## Ba2AuTaO6(10-1) slab (P21/m, monoclinic)
r2SCAN results
VBM depth below vacuum: 3.2 eV

## orthorhombic MgGeN2(100) slab
r2SCAN results
VBM depth below vacuum: 5.0 eV